According to PBEsol ΔSCF on HSE06 geometries, an N atom (bonded to 3 Si at 1.67 to 1.73 Å; 4.3 Å from the defect's centre; 3.7 Å into the amorphous Si3N4 from the other interface) at interstitial H (charge -1; 4.6 Å into the amorphous Si3N4 from the interface) in a stack of Si3N4 on Si(001) (remark: atoms' shifts narrowly missed their lab check; one small model of the interface) has a N 1s core-level shift (CLS) referenced to the same atom in the defect-free cell of -0.14 eV, an initial-state part of the defect-induced N 1s BE shift (same atom, with vs. without the defect) of -0.13 eV and a contribution of final-state screening to the nitrogen 1s XPS shift compared with the same atom without the defect of -0.01 eV.
At the r2SCAN-D4/SMD//B3LYP-D4 level, Ge–Ge bond cleavage by water in the Ge cluster model GeH₂(GeH₃)-GeH₃ in the aqueous phase (no further explicit waters, etchant at 1 mol/L, direct path with no adduct) (remark: this method missed its lab check; the change with temperature is unreliable; ωB97M-V's barriers for Ge and SiGe are far above those from measured etch rates) shows a log10 of the reaction rate per bond in 1/s from the Eyring equation for pure water at 80 °C of -16.3 and a log10 of the reaction rate per bond in 1/s from the Eyring equation for pure water at 160 °C of -11.6.
According to HISS, Pt on Si's site next to interstitial F in diamond cubic Si [Fd-3m] (net spin 0 μB at charge +1 and 1 μB at charge 0, in a metastable form at charge 0) (remark: it has rearranged away from the named sites; from an extrapolated curve; such barriers missed their lab check, and real ones can be far lower) has a classical electron capture barrier at charge +1 from the configuration coordinate diagram of 0.25 eV.
According to RPBE//r2SCAN+rVV10, the removal of one surface atom as SiF4(g) on C54-type TiSi₂(001), clean and reconstructed, after F adsorption at 11.5 nm⁻² (1.57 nm² cell) (remark: not checked against measurements; a rebuilt layer, which a real surface needn't reach; an upper bound) has a ΔE_removal at the most favorable site found, with any ligands drawn from the surface of -0.48 eV.
According to DFT (r2SCAN), an O atom (neighbours Zn at 1.91 Å (which has 4 O), Zn at 1.92 Å (4 O), Zn at 1.99 Å (4 O), Zn at 2.05 Å (4 O); 3.51 Å from the defect) at an O vacancy holding one H (charge +1; as H on metal; the missing O was bonded to 1 Ga and 3 Zn; nearest metals Ga at 1.8 Å, Zn at 2.0 Å, Zn at 2.3 Å, Zn at 3.1 Å and Ga at 3.4 Å) in a-Ga-Zn-O (cation ratio Ga:Zn = 1:2) (remark: such values missed their lab check; a learned potential made the glass; includes a lasting rearrangement of the glass) has a nuclear quadrupole coupling constant C_Q of ¹⁷O of 1.87 MHz and an asymmetry parameter η of the electric field gradient tensor of 0.72.
According to r2SCAN+rVV10 with PBEsol's Born charges and ε∞, yttrium-substituted rock-salt MgO with 2 Mg vacancies, 4 Y for Mg per 16 formula units (lowest arrangement found, stress-free, space group C2, pseudocubic axes a ≤ b ≤ c, single domain at 0 K and fixed strain) (remark: this method missed its lab check; r2SCAN+rVV10 misses the rise in permittivity seen in real (Be,Mg)O films) has a smallest principal component of the static permittivity tensor of 11.1, an intermediate principal value of the static permittivity tensor of 28.9 and a static relative permittivity εr (maximum principal value) of 32.3.
According to DFT (PBEsol), the band of the Si-O stretch of OH bonded to Si and Sn (one mode per cell) at the reacting site after the step Sn-O-H* + HfCl4 → Sn-O-HfCl3* + HCl (earlier: SnCl4 binds at O-H and loses Cl as HCl, then H2O replaces the grafted group's Cl with OH, releasing HCl (three times)) on hydroxylated (101) face of α-cristobalite SiO₂ with 4.9 OH nm⁻² present as single silanols (1.6 nm² cell) (remark: such values missed their lab check in r2SCAN+rVV10; the product may have lower forms; less sure, as it couples to atoms that were held) has a harmonic vibrational frequency of 793 cm⁻¹.
At the ωB97M-V//ωB97X-D3(BJ) level, the gas-phase ligand exchange Mo(CH2CHCH2)4 + BH3 → MoH(CH2CHCH2)3 + BH2CH2CHCH2 shows an Eckart transmission coefficient for the highest-energy transition state at 100 °C of 1.1, an Eckart transmission coefficient for the highest-energy transition state at 200 °C of 1, an Eckart transmission coefficient for the highest-energy transition state at 300 °C of 1 and an Eckart transmission coefficient for the highest-energy transition state at 400 °C of 1.
At the ωB97M-V//ωB97X-D3(BJ) level, gaseous SbH2(OtBu) (name: (tert-butoxo)dihydridoantimony) (remark: not checked against measurements; the ion is at best metastable) shows an IP_ad of 8.63 eV.
According to PBEsol + Kubo-Greenwood, random substitution of iridium by chlorine in IrAl [No. 221] (11.8 per 100 lattice sites, or 24% of the Ir sites, atoms at rest, averaged over directions) (remark: spin-orbit coupling, which is left out, would probably raise it; the lattice partly rebuilt itself on relaxing; a cell changed shape, which a film might not allow; not fully relaxed) has a ρ0 of 272 μΩ·cm and a residual resistivity per unit defect concentration of 23 μΩ cm per % of sites.
At the ωB97X-D3(BJ) level, the vapor-phase conversion of Ni(CO)₃ into NiH(SH)(CO)₃ via H₂S oxidative addition (remark: a species has a lower, rearranged form) shows a q(Ni) (Hirshfeld, product) of -0.02 e.
According to G0W0@ωB97X-D3(BJ)//ωB97X-D3(BJ), gaseous AlMe2(OSiH3) (name: dimethyl(siloxo)aluminium) (remark: not checked against measurements) has an EB of occupied level 8 (numbered from the HOMO, degenerate levels grouped) of 15.2 eV, an EB of occupied level 9 (numbered from the HOMO, degenerate levels grouped) of 18.3 eV, an EB of occupied level 10 (numbered from the HOMO, degenerate levels grouped) of 22.1 eV and an EB of occupied level 11 (numbered from the HOMO, degenerate levels grouped) of 29.9 eV.
According to RPBE on rescaled r2SCAN geometries, Ar at an interstitial site in Mo₃Al [No. 223] (under 1 bar of Ar, if no compound forms) (remark: not checked against measurements) has a log₁₀ solubility of Ar (Ar/host atomic ratio) at 100 °C of -177.2, a log₁₀ solubility of Ar (Ar/host atomic ratio) at 400 °C of -101.4 and a log₁₀ solubility of Ar (Ar/host atomic ratio) at 800 °C of -66.2.
According to hybrid DFT (HSE06), substitutional Sn on the P site in GaP (charge +1, spin 1, about C3v symmetry, nucleus: P with 4 Ga at 2.34 to 2.38 Å, 3.88 Å from the atom with the most spin, mean of 6 alike) (remark: the ground state is unsure) has a spin density integrated over the atom's Voronoi cell of 0.070 electrons, a s-orbital spin population in the atom's PAW sphere of 0.003 electrons, a net p-electron spin within the atom's projector augmented-wave sphere of 0.041 electrons and an integrated d spin density inside the atomic PAW sphere of 0.002 electrons.
At the r2SCAN on HSE06 geometries level, C on O's site next to Ge on Zr's site in monoclinic ZrO2 [P21/c] (charge -1, spin 1/2, on the O site with 4 Zr at a mean 2.21 Å, about C1 symmetry, nucleus: Zr with 6 O at 2.05 to 2.30 Å and 1 C at 2.37 Å, 2.37 Å from the atom with the most spin) (remark: this charge is never the stable one; the isotropic part lacks core polarization; in a test radical the isotropic part was over 25% off the all-electron value) shows a b(⁹¹Zr) (axial hf coupling, A∥ = a + 2b) of -12.5 MHz.
At the r2SCAN+rVV10 level, the etch step (*Ge)2GeBr2 + Cl(g) → (*Ge)GeBr2Cl + *Ge• (Cl• breaking the Ge-Ge back bond; once the site has reacted with 1 Br2) on Ge(111) with one Br on each top Ge atom (1.25 nm² cell) (remark: an adsorbed atom starts beneath the surface; includes the strain of a crowded layer; its electronic state is in doubt; other bonds change too; without the halogen atom's spin-orbit coupling) shows a zero-point energy correction to the reaction energy, from separated reactants to product of 0.02 eV.
According to DFT (r2SCAN), an O atom (bonded to 1 In and 2 Ga; 3.45 Å from the defect) at interstitial H (charge +1; as a hydroxyl; nearest metals In at 2.6 Å, In at 2.6 Å, In at 3.0 Å, In at 3.4 Å and In at 3.4 Å) in amorphous In-Ga oxide (In:Ga = 1:1) (remark: such values missed their lab check; a learned potential made the glass) has a nuclear quadrupole coupling constant C_Q of ¹⁷O of 6.78 MHz and an asymmetry parameter η of the electric field gradient tensor of 0.33.
According to HISS, substitutional Ir on the Ga site in GaAs (net spin 0 μB at charge +2 and 1 μB at charge +1) (remark: such barriers missed their lab check, and real ones can be far lower) has a classical barrier to hole trapping by the defect in charge state +1, from configuration-coordinate curves of 0.00 eV and a Marcus barrier for hole capture in charge state +1 of 0.00 eV.
According to rev-vdW-DF2, the elementary step CH₃CH₂OH* → CH₃CHOH* + H* on F-covered Ru(0001) with 11.8 preadsorbed F atoms per nm² (1.02 nm² cell) (remark: this method missed its lab check on clean surfaces' barriers; includes a transfer of charge that depends on the cell, and is probably overstated) has a reverse barrier referenced to the products adsorbed separately of 1.40 eV.
According to DFT (r2SCAN), the O-vacancy pair (O_As–Va_Al) in AlAs (charge -2, C3v symmetry, local vibrational mode: the 3rd highest of 4, in a phonon gap) has a fractional contribution of a nearby arsenic atom to the kinetic energy of the mode (3rd highest of 3 such contributions) of 0.06 and a displacement angle θ relative to ⟨111⟩ (defect O) of 1 degrees.
At the ωB97M-V//ωB97X-D3(BJ) level, the gas-phase abstraction Ni(Me-amd)2 + OH → Ni(CH3NC(CH2)NCH3)(Me-amd) + H2O (Me-amd: N,N'-dimethylacetamidinate) shows an Eckart transmission coefficient for the highest-energy transition state at 100 °C of 1, an Eckart transmission coefficient for the highest-energy transition state at 200 °C of 1, an Eckart transmission coefficient for the highest-energy transition state at 300 °C of 1 and an Eckart transmission coefficient for the highest-energy transition state at 400 °C of 1.
At the DFT (r2SCAN) level, substitutional Fe on the Al site in Al₇BN₈ [No. 8] (an ordered alloy, on the 4b site with 4 N neighbours at a mean 1.90 Å) shows a distance between Fe and its nearest neighbor N in the +3 charge state of 1.70 Å, an iron displacement from the lattice site in the +3 charge state of 0.14 Å, a distance between Fe and its nearest neighbor N in the +1 charge state of 1.90 Å, an iron displacement from the lattice site in the +1 charge state of 0.07 Å, a distance between Fe and its nearest neighbor N in the 0 charge state of 1.93 Å and an iron displacement from the lattice site in the 0 charge state of 0.03 Å.
At the RPBE//rev-vdW-DF2 level, the reaction Mo((CH3)3CN)2(N(CH3)2)2* → Mo((CH3)3CN)2(N(CH3)2)* + N(CH3)2* on Si-terminated tetragonal MoSi2(112) precovered with 1.8 (CH3)3CN per nm² (1.65 nm² cell) (remark: the surface itself rearranges; the barrier may be far too high, as the path may not begin at the reactant's lowest pose; the layer rearranges into a higher form than its reference, and a lower one may exist; the reactant is unbound in this method, so this means little) shows an activation energy (Ea) relative to the adsorbed reactant state of 0.96 eV.
According to hybrid DFT (HSE06), the C-Mg pair (C_O–Mg_Hf) in o-HfO₂ [No. 29] (charge +1, spin 1/2, on the O site with 3 Hf at a mean 2.10 Å, about C1 symmetry) (remark: the electron may be partly the host's own) has a total carbon spin population of 0.58 electrons, a total hafnium spin population of 0.11 electrons, a total magnesium spin population of 0.02 electrons and a total oxygen spin population of 0.29 electrons.
At the DFT (r2SCAN) level, an O atom (bonded to 1 In and 2 Ga; 3.38 Å from the defect) at interstitial H (charge +1; as a hydroxyl; nearest metals Ga at 2.3 Å, Ga at 2.6 Å, In at 2.6 Å, In at 3.0 Å and Ga at 3.0 Å) in amorphous 2:3:1 indium-gallium-zinc oxide (remark: not checked against measurements; a learned potential made the glass; without the cell's charged background, about 0.2 eV higher per unit of positive charge; with the core hole its sign may differ) shows an initial-state ΔBE(O 1s) vs. the O mean in the defect-free film of -0.46 eV and an initial-state ΔBE(O 1s) vs. the same atom without the defect of 0.12 eV.
At the ωB97X-D3(BJ) level, gaseous Ta(N(CH3)2)4(CH3O) shows a magnitude of the dipole moment of 1.33 D.
According to optB88-vdW//rev-vdW-DF2, SiHI2 adsorbed on Ni/Si-terminated NiSi(111) precovered with 8.6 CO per nm² (1.16 nm² cell) (remark: the same calculation in rev-vdW-DF2 missed its lab check on clean surfaces; the layer rearranges into a higher form than its reference, and a lower one may exist; an adsorbed state may be short-lived) has an E_ads − E_ads(clean surface), positive if weaker of 1.59 eV.
According to hybrid DFT (HSE06), V on Si's site near the interface of SiO2 on the polar faces of 4H-SiC (1.3 Å into the 4H-SiC from interface 2, the C face, (000-1), of 4H-SiC against SiO2, at a site bonded to 4 C) (remark: one site in one model) has a net spin polarization N↑ − N↓ in charge state -3 of 2 μB, a closest-neighbor bond length of the V atom, to C, charge state -3 of 2.019 Å, an IAO partial charge on V (charge state -3) of 1.08 e and a Hirshfeld spin moment of the V atom carrying the most spin, charge state -3 of 1.79 μB.
According to ωB97M-V/C-PCM//B3LYP-D4, the corner-site SiH-Si bond of a Si10 cluster model of H-terminated Si(111), oxidized in water by a H₂O₂ + NH₃ mixture (3 further explicit waters, etchant at 1 mol/L, its parts already together, multistep oxidation) (remark: this method missed its lab check; the change with temperature is unreliable) has a common logarithm of the transition-state theory (TST) rate per bond per second with 1 molar pre-associated etchant at 80 °C of -0.6.
At the RPBE//rev-vdW-DF2 level, the elementary step Al(C₂H₅)₃* + RuCl₂(CO)₃* → Al(C₂H₅)₃Cl* + RuCl(CO)₃* on Al/Ru-terminated RuAl(110) (remark: the barrier may be too low, as DFT didn't follow the whole path) shows an activation energy Ea (reference: reactants adsorbed separately) of 0.95 eV.
At the DFT (r2SCAN) level, an O atom (bonded to 3 In and 1 Zn; 3.11 Å from the defect) at an O vacancy holding one H (charge +1; as H on metal; the missing O was bonded to 3 In; nearest metals In at 1.9 Å, In at 2.0 Å, In at 2.1 Å, Zn at 3.5 Å and In at 3.5 Å) in a-In-Zn-O (cation ratio In:Zn = 5:1) (remark: such values missed their lab check; a learned potential made the glass) shows a nuclear quadrupole coupling constant C_Q of ¹⁷O of 1.05 MHz and an asymmetry parameter η of the electric field gradient tensor of 0.31.
At the DFT (r2SCAN) level, cleavage along the (112̄0) plane of Re [No. 194] (remark: this method missed its lab check; in r2SCAN the structure is unstable, or nearly so, even before it's strained; leaves out plastic flow and lattice trapping) shows a mode I critical stress intensity factor from the Griffith criterion, minimized over crack-front directions of 1.82 MPa m^0.5 and a Griffith fracture toughness K_Ic (max. over crack front orientations) of 1.86 MPa m^0.5.